Simulation summary

Crystal  Space group  Functional  Remark  Result  measured
In3GaSb4  I-42m, #121  DFT-PBEsol  -  arithmetic mean of the Voigt and Reuss shear moduli 22.69 GPa; Young's modulus (Voigt–Reuss–Hill average) 58.21 GPa; elastic constant C11 65.21 GPa; elastic constant C12 34.34 GPa; elastic constant C13 34.45 GPa; elastic constant C33 65.27 GPa  -
RbNaLi2Te2  P4mm, #99  PET-OMat-S (machine-learned potential)  -  arithmetic mean of the Voigt and Reuss shear moduli 8.79 GPa; Young's modulus (Voigt–Reuss–Hill average) 20.22 GPa; elastic constant C11 34.23 GPa; elastic constant C12 -0.52 GPa; elastic constant C13 2.22 GPa; elastic constant C33 15.15 GPa  -
rock-salt silver monochloride  -  PET-OMAD-S (machine-learned potential)  -  arithmetic mean of the Voigt and Reuss shear moduli 7.98 GPa; Young's modulus (Voigt–Reuss–Hill average) 22.80 GPa; elastic constant C11 75.25 GPa; elastic constant C12 42.50 GPa; elastic constant C44 4.71 GPa; ν_VRH 0.429  shear modulus = 8.1 GPa (rock salt, 300 K, Hill average of single-crystal constants, ultrasonic pulse), Young's modulus = 20 GPa, C11 = 60.1 GPa (single crystal, 293 K, ultrasonic), C12 = 36 GPa (single crystal, 298 K), C44 = 6.25 GPa (single crystal, 293 K, ultrasonic), Poisson's ratio = 0.41 (cerargyrite)
Zn3STe2  Cc  PET-OMAD-S (machine-learned potential)  -  arithmetic mean of the Voigt and Reuss shear moduli 26.84 GPa; Young's modulus (Voigt–Reuss–Hill average) 69.39 GPa; maximum phonon frequency at Γ (simulation cell) 295.6 1/cm; ν_VRH 0.293; polycrystalline longitudinal elastic wave velocity v_l 4.113 km s⁻¹; transverse sound velocity v_t of the polycrystalline aggregate 2.227 km s⁻¹  -
Al3NP2  Imm2  DFT-PBEsol  -  arithmetic mean of the Voigt and Reuss shear moduli 57.16 GPa; Young's modulus (Voigt–Reuss–Hill average) 146.1 GPa; ν_VRH 0.278; empirical Vickers hardness estimate 8.631 GPa; polycrystalline longitudinal elastic wave velocity v_l 8.390 km s⁻¹  -
ZnHfO3  R-3, #148  PET-MAD-S 1.6 (machine-learned potential)  -  arithmetic mean of the Voigt and Reuss shear moduli 41.07 GPa; Young's modulus (Voigt–Reuss–Hill average) 114.2 GPa; elastic constant C11 304.9 GPa; elastic constant C12 166.4 GPa; elastic constant C13 103.6 GPa; elastic constant C33 239.3 GPa  -
Ti4Ru  I4/m, #87  PET-MAD-S 1.6 (machine-learned potential)  -  arithmetic mean of the Voigt and Reuss shear moduli 58.18 GPa; Young's modulus (Voigt–Reuss–Hill average) 152.0 GPa; elastic constant C11 212.3 GPa; elastic constant C12 95.05 GPa; elastic constant C13 82.16 GPa; elastic constant C33 236.9 GPa  -
RhCu2  C2/m, #12  PET-OMat-S (machine-learned potential)  -  arithmetic mean of the Voigt and Reuss shear moduli 51.79 GPa; Young's modulus (Voigt–Reuss–Hill average) 141.0 GPa; ν_VRH 0.361; polycrystalline longitudinal elastic wave velocity v_l 4.880 km s⁻¹; transverse sound velocity v_t of the polycrystalline aggregate 2.274 km s⁻¹; Debye temperature (elastic) 326.7 K  -
FeSnSi  I4/mmm, #139  DFT-HSE06  doubtful  arithmetic mean of the Voigt and Reuss shear moduli 44.96 GPa; Young's modulus (Voigt–Reuss–Hill average) 115.8 GPa; maximum phonon frequency at Γ (simulation cell) 337.0 1/cm; energy of mixing ΔE_mix (reference states: FeSi2 and FeSn2, both in space group P4/mmm) 77.19 meV atom⁻¹; ν_VRH 0.288; polycrystalline longitudinal elastic wave velocity v_l 4.782 km s⁻¹  -
zinc orthosilicate (Zn2SiO4)  I-42m, #121  PET-OMat-S (machine-learned potential)  -  arithmetic mean of the Voigt and Reuss shear moduli 36.01 GPa; Young's modulus (Voigt–Reuss–Hill average) 96.47 GPa; elastic constant C11 132.9 GPa; elastic constant C12 79.69 GPa; elastic constant C13 88.09 GPa; elastic constant C33 123.2 GPa  -
HgZnSeS  Cc, #9  Stillinger-Weber (force field)  -  arithmetic mean of the Voigt and Reuss shear moduli 27.22 GPa; Young's modulus (Voigt–Reuss–Hill average) 72.31 GPa; maximum phonon frequency at Γ (simulation cell) 431.6 1/cm; energy of mixing ΔE_mix (reference states: HgZnS2 and HgZnSe2, both in space group I-42d) 5.026 meV atom⁻¹; ν_VRH 0.328; polycrystalline longitudinal elastic wave velocity v_l 4.032 km s⁻¹  -
KNaCu2Se2  P-3m1, #164  DFT-PBEsol  -  arithmetic mean of the Voigt and Reuss shear moduli 24.46 GPa; Young's modulus (Voigt–Reuss–Hill average) 61.50 GPa; elastic constant C11 121.1 GPa; elastic constant C12 49.25 GPa; elastic constant C13 15.91 GPa; elastic constant C33 41.85 GPa  -